DFT results

When Na2PdC2 [P-3m1] (at 10 GPa) is calculated with BLYP, the mean electron effective mass is 0.21 electron masses.
We ran DFT-LDA on ScGa2AlO6 [R3] (-2.25% biaxial strain in the (0001) plane) and found that its mean electron effective mass is 0.42 electron masses.
We ran DFT (PBE) on a two-dimensional crystal of SnPbS$_{2}$ (biaxial in-plane strain ε = +1.5%) (remark: doubtful) and found that its mean electron effective mass is 0.22 electron masses.
We ran DFT-LDA on LiOH [P4/nmm] and found that its mean electron effective mass is 0.68 electron masses.
We ran DFT (PBE) on 2H-AlN (biaxial ε$_{∥}$ = -1.6%, (10$\bar{1}$0) plane) and found that its mean electron effective mass is 0.30 electron masses.
When Ga$_{4}$NPAs$_{2}$ [I$\bar{4}$] is calculated with DFT (PBEsol), the mean electron effective mass is 0.06 electron masses.
Experiment gives unstrained GaSe (hexagonal, P63/mmc) an electron mass of 1.6 m_e (along c). When 3R-GaSe (biaxial ε$_{∥}$ = +1.2%, (0001) plane) is calculated with r2SCAN+D3(BJ), the mean electron effective mass is 0.13 electron masses.
When ScGe2SbTe5 [P3m1] (-1.5% biaxial strain in the (0001) plane) is calculated with rev-vdW-DF2 (remark: doubtful), the mean electron effective mass is 0.57 electron masses.
When monoclinic Na$_{2}$CO$_{3}$ (biaxial ε$_{∥}$ = +1%, (010) plane) is calculated with DFT (PBE), the mean electron effective mass is 0.61 electron masses.
When Ga$_{2}$GeSiO$_{7}$ [Cm] is calculated with DFT (PBEsol), the mean electron effective mass is 0.32 electron masses.
We ran r2SCAN+D3(BJ)-ATM on Hf2ZrSnO8 [R3m] and found that its mean electron effective mass is 1.52 electron masses.
We ran r2SCAN meta-GGA on ordered Ba$_{0.5}$Sr$_{0.5}$ZrO$_{3}$ [P4/mmm] and found that its mean electron effective mass is 0.50 electron masses.
We ran RPBE+D3 on K4BePAs [R3m] (+3.38% shear strain between [1-100] and [0001]) and found that its mean electron effective mass is 0.30 electron masses.
As measured, unstrained GaAs (zinc blende, F-43m) has an electron mass of 0.067 m_e (0 K). We ran DFT (PBE) on zinc-blende GaAs [F-43m] (+1.5% shear strain between [110] and [001]) and found that its mean electron effective mass is 0.03 electron masses.
We ran r2SCAN meta-GGA on cubic CsSnBr3 [Pm-3m] and found that its mean electron effective mass is 0.13 electron masses.
When Bi$_{2}$Sb$_{4}$SeTe$_{8}$ [Cm] is calculated with DFT-LDA (remark: doubtful: the gap is so narrow that the bands may be inverted), the mean electron effective mass is 0.11 electron masses.